Calculated properties

| crystal | symmetry | method | density of electronic states at ε_F [per eV per atom] |
|---|---|---|---|
| Nb₅GaB₂ | I4/mcm | r2SCAN meta-GGA | 0.48 |
| MnAu₂ | I4/mmm | r2SCAN meta-GGA | 0.32 |